Q: What does HSE give for LaNiPtGa (R3m)?
A: The formation energy is -0.86 eV/atom.

Q: What does LAK give for ZnMg₅ (#155)?
A: The theoretical band gap is 0.00 eV.

Q: What does optPBE-vdW give for Sn₂In₂AuSb (#166)?
A: The density of states within about 0.2 eV of the Fermi level is 0.441 states/eV per atom.

Task: estimate the r²SCAN+rVV10 result for Cd₄SnSe₄Te (#160).
Answer: lowest optical phonon at the zone centre (negative if imaginary) 39.00 cm⁻¹

Q: What does r²SCAN give for Al₄AgTi₅ (#123)?
A: The density is 4.672 g/cm³, the mean distance to the nearest neighbour is 2.806 Å, the lattice constant a is 2.814 Å, the lattice constant c is 20.44 Å and the mean distance from the Ag site to its 12 nearest neighbours is 2.888 Å.

Q: What does LDA give for MgHgSe2 (I-42d) (-1% uniaxial strain along [001]) (remark: without LO-TO splitting)?
A: The highest zone-center phonon is 303 cm-1.

Task: estimate the HSE result for Au₄SrP₂ (#166).
Answer: density of states within about 0.2 eV of the Fermi level 0.120 states/eV per atom

Q: What does SevenNet-l3i5 (machine-learned potential) give for WTa₂Ti (#123)?
A: The elastic constant C44 is 32.44 GPa, the Poisson's ratio (Hill average) is 0.409, the longitudinal speed of sound in a polycrystal is 3.996 km/s, the transverse speed of sound in a polycrystal is 1.565 km/s and the elastic Debye temperature is 204.4 K.

Q: What does SevenNet-l3i5 (machine-learned potential) give for ZnAuSrBa (#160)?
A: The volume is 38.8 Å³/atom.

Task: estimate the GGA-PBEsol result for InAl3PSb3 (R3m) (-3% uniaxial strain along [11-20], other dimensions held).
Answer: energy relative to the unstrained cell 8.346 meV/atom and uniaxial stress, positive in tension -3.239 GPa

Task: estimate the HSE result for TiTa₂Si₂C₅ (#156).
Answer: theoretical band gap 0.00 eV

Q: What does PET-OMAD-S (machine-learned potential) give for Al₅InAs₄P₂ (#156)?
A: The bulk modulus is 70 GPa.

Q: What does mBEEF give for Ba₃OS₂ (#164) (uniaxial strain ε = +0.8% along [11̄00])?
A: The theoretical smallest direct gap is 2.911 eV.

Task: estimate the LDA result for cubic CaSiO3 perovskite (Pm-3m) (remark: without LO-TO splitting).
Answer: highest zone-center phonon 768 cm-1

Task: estimate the DD-r²SCANH result for ScNa₂O₆Cl (#148).
Answer: theoretical smallest direct gap 4.265 eV

Q: What does LAK give for HgSr₂P₂ (#139)?
A: The volume is 32.0 Å³/atom.

Q: What does r²SCAN give for Nb₂TaN₃ (#194)?
A: The density of states within about 0.4 eV of the Fermi level is 0.194 states/eV per atom.

Q: What does MACE-MPA-0 (machine-learned potential) give for NbScCa₂O₆ (#225) (remark: without LO-TO splitting)?
A: The highest zone-center phonon is 862 cm-1.

In the lab, GeO2 (rutile type, P42/mnm) shows a bulk modulus of 250 GPa.
Task: estimate the r²SCAN result for GeO2 (Fddd).
Answer: bulk modulus 200 GPa

Q: What does r²SCAN+D3(BJ) give for Pt₂TeS₃ (#164) (remark: doubtful: the cell and its end members may not have kept one structure)?
A: The energy of mixing from PtS2 and PtTe2 in the P-3m1 structure is 32.32 meV/atom.

Task: estimate the r²SCAN result for PtRhCaO₆ (#149).
Answer: density of states within about 0.2 eV of the Fermi level 0.206 states/eV per atom, spin polarisation near the Fermi level -87.67 % and largest spin moment on one atom 0.980 μB

Task: estimate the r²SCAN result for NaGaSiO4 (I-4) (remark: doubtful).
Answer: hole mass (harmonic mean over directions) 2.988 m_e

Task: estimate the r²SCAN result for InFeMn₂ (#216) (remark: not the ground state).
Answer: volume 15.7 Å³/atom

Q: What does GGA-PBEsol give for HgCd₇Te₈ (#156) (remark: without LO-TO splitting)?
A: The highest zone-center phonon is 161 cm-1.

Q: What does r²SCAN give for Be₂PN₃ (#36)?
A: The longest distance from P to its first shell of neighbours is 1.701 Å.

Q: What does HSE give for Pb₂CsFrF₆ (#225) (biaxial ε∥ = -2.4%, (111) plane)?
A: The theoretical band gap is 3.75 eV.

Q: What does GW (G₀W₀@HSE06) give for CdCl₃ (#5)?
A: The theoretical band gap is 6.22 eV.

Q: What does GGA-PBEsol give for Zn₂PdMo (#123) (constrained to the NbPdZn₂ lattice) (remark: doubtful: it relaxed to a cell whose proportions differ from the given one's by over 8%)?
A: The resistivity at 300 K is 22.4 μΩ cm.

Q: What does r²SCAN+D3(BJ) give for InNaLi₂Cl₆ (#146) (biaxial ε∥ = -0.8%, (101̄0) plane)?
A: The volume is 21.3 Å³/atom.

Task: estimate the GGA-PBEsol result for La₂CP₃ (#44) (constrained to the La₂B₃C lattice) (remark: without LO-TO splitting).
Answer: highest zone-center phonon 1154 cm-1

Q: What does MACE-MPA-0 (machine-learned potential) give for Al₃Pt₂Ru₂Ti (#99) (remark: without LO-TO splitting)?
A: The highest zone-center phonon is 348 cm-1.

Task: estimate the HISS result for GaAlPdRu (#47).
Answer: density of states within about 0.2 eV of the Fermi level 0.139 states/eV per atom